| Crystal | Space group | Functional | Remark | Hole effective mass (harmonic mean over directions) [m₀] |
|---|---|---|---|---|
| cubic Ca2AlVO6 | Fm-3m | N12 | doubtful | 1.116 |
| rhombohedral BaPb2I6 | R-3m | rVV10 | doubtful | 0.951 |
| monoclinic Sr2Ca4TeSeS4 | C2 | mTASK | - | 0.601 |
| tetragonal Na2Bi2O2SSe | P4mm | r2SCAN | - | 0.759 |
| monoclinic Li2LuYSe4 | P2/m | WC | - | 0.629 |
| CsRb2TlCl4 | P2/m | PBEsol | doubtful | 2.075 |
| Mg4Se7O | R3 | LDA | - | 0.674 |
| trigonal ScSnIO6 | P312 | MS1 | - | 0.524 |